DFT results

Q: What does MACE-MPA-0 (machine-learned potential) give for a neutral Si vacancy in Li2TiSiO5 in P4/nmm (36-atom cell, from the pure elements)?
A: The ΔE_f is 14.12 eV.

Q: What does DFT-PBEsol give for a F substitutional on O in CsCuO in Cmcm (8.33% F)?
A: The unit-cell parameter a is 5.899 Å, the unit-cell parameter b is 10.36 Å, the c lattice constant is 4.953 Å, the average of the 2 shortest interatomic distances from the doping site is 2.100 Å and the ΔV/V (per-atom volumes) is 0.061 %.

Task: estimate the HSE06@PBE result for GaAlN2 in P3m1.
Answer: calculated largest gap near E_F 3.991 eV and calculated ε(lowest unoccupied) − ε(highest occupied) 3.991 eV

Q: What does PBE+D3(BJ) give for HfTiN₂Cl₂ in P2₁/m?
A: The volume is 17.9 Å3/atom.

Q: What does RPBE give for a Bi substitutional on Sn (next to 4 Sn) in SnGe in P3m1 (1 in 12)?
A: The electronic density of states near the Fermi level (within about 0.4 eV) is 0.177 states/eV per atom.

Task: estimate the DFT-PBEsol result for a (11-20)-oriented surface of MoN (molybdenum mononitride) in P6₃/mmc (7.2 Å film).
Answer: WF 4.04 eV
Experimentally, MoN (phase not stated) has a work function of 5.33 eV (capacitor top electrode material).

Q: What does HSE06@PBE give for GaBN₂(11-20) in P3m1 (5.7 Å film)?
A: The ionization potential is 6.00 eV.

Task: estimate the MACE-MPA-0 (machine-learned potential) result for HfSnO4 in C2/m.
Answer: formation energy from the elements -2.71 eV/atom

Task: estimate the DFT (LDA) result for a sheet of 3R-molybdenum diselenide (1 layer).
Answer: ionization potential 5.56 eV

Q: What does HSE06@PBE give for KAuS(100) in Cmcm (15.7 Å film)?
A: The calculated band gap is 2.95 eV.

Task: estimate the DFT (LDA) result for 4H hexagonal silver(0001) (4.8 Å film) (remark: doubtful).
Answer: electronic density of states near the Fermi level (within about 0.2 eV) 0.302 states/eV per atom

Task: estimate the DFT-r2SCAN result for Al₈C₄S₃O in R3m (remark: doubtful: it includes the strain energy of another functional's geometry).
Answer: mixing energy relative to Al₂CO and Al₂CS in the R3m structure -3.716 meV atom⁻¹

Q: What does PET-OMat-S (machine-learned potential) give for a neutral C interstitial in HfZr3N4 in I4/mmm (32-atom cell, from the pure elements)?
A: The ΔE_f is 4.18 eV.

Q: What does DFT-PBE give for δ′-niobium nitride(10-10) (7.7 Å film) (remark: doubtful: it includes the strain energy of another functional's geometry)?
A: The surface formation energy is 2.08 J m-2.

Task: estimate the DFT-PBEsol result for a neutral vacancy on the S sublattice (4-fold site) in covellite copper(II) sulfide (36-atom cell, S-rich).
Answer: ΔE_f 2.00 eV

Task: estimate the PET-OMat-S (machine-learned potential) result for Ni₃Sn₂Sb₂(001) in C2/m (10.2 Å film).
Answer: surface formation energy 0.68 J m-2

Task: estimate the DFT-PBEsol result for LiFe₆Ge₄(0001) in R-3m (19.1 Å film).
Answer: avg. NN distance r_NN 2.426 Å, slab thickness between the outermost nuclei 17.87 Å and shortest nearest-neighbor distance 2.408 Å

Task: estimate the DFT-PBEsol result for a (001) film of Cu (about 11 Å thick) (remark: doubtful).
Answer: electronic density of states near the Fermi level (within about 0.2 eV) 0.292 states/eV per atom

Q: What does AM05 give for ScNbC₂(10-10) in R-3m (5.5 Å film) (remark: doubtful: it includes the strain energy of another functional's geometry)?
A: The surface formation energy is 3.85 J m-2.

Task: estimate the PBE+D3(BJ) result for Ti₂WMoSe₄Te₃S in Pm (remark: doubtful: the cell and its end members may not have kept one structure).
Answer: mixing energy relative to W₃MoSe₄Te₃S and Ti₃MoSe₄Te₃S in the Pm structure 24.96 meV atom⁻¹

Q: What does DFT-PBEsol give for YInN₂(100) in P4/nmm (3.4 Å film)?
A: The electron affinity χ is 3.13 eV.

Q: What does DFT-PBEsol give for a (001) film of CaSi (about 8 Å thick, with La for the outermost Ca)?
A: The WF is 2.32 eV.

Task: estimate the PW91 result for the (001) surface of Pb2P2S7 in C2 (7.3 Å film).
Answer: ionization potential 5.78 eV

Task: estimate the BLYP result for Co₂AsI(11-20) in P-6m2 (5.4 Å film) (remark: doubtful: it includes the strain energy of another functional's geometry).
Answer: surface formation energy -0.04 J m-2